DFT results

[PBE] ordered Zn₀.₅Cd₀.₅O, slab model of the (110) surface, approximately 9 Å thick, {100} in cubic notation, with manganese replacing the outermost cadmium: density of states within about 0.2 eV of the Fermi energy = 0.071 states/eV per atom, spin polarisation in the vicinity of the Fermi level = 63.00 %, largest local spin magnetic moment μ_spin = 3.981 Bohr magnetons
[RPBE] (101̄1) hcp Rh surface, 8.2 Å thick film: density of states within about 0.2 eV of the Fermi energy = 1.753 states/eV per atom